1. LaMg6Ni6 (Immm): r2SCAN computed band gap 0.00 eV
2. Li4BaAs2 (R-3m): HSE06 computed band gap 1.24 eV
3. Na3Mg2SbO6 (C2/m): HSE06 computed band gap 5.14 eV
4. Ba3Ti2VO8 (P-3m1): HSE06 computed band gap 2.96 eV